First-principles data

At the r2SCAN with half a core hole level, an O atom (neighbours Zn at 2.04 Å (which has 4 O), In at 2.11 Å (6 O), In at 2.30 Å (6 O), In at 2.36 Å (6 O)) in amorphous In-Ga-Zn oxide (In:Ga:Zn = 5:1:6) (defect-free, quenched sample 7, 1 eV broadening, energy scale calibrated to ZnO's measured peak) (remark: such values missed their lab check; a learned potential made the glass) shows an oxygen K-edge XAS onset (0.25 Mb cross-section threshold) of 531.17 eV, a centroid energy of the O K-edge absorption spectrum between 528 and 548 eV of 538.15 eV, an energy of the 1st of 2 peaks in the oxygen K-edge X-ray absorption spectrum of 533.2 eV and a hν at the 2nd of 2 O K-edge absorption maxima of 537.0 eV.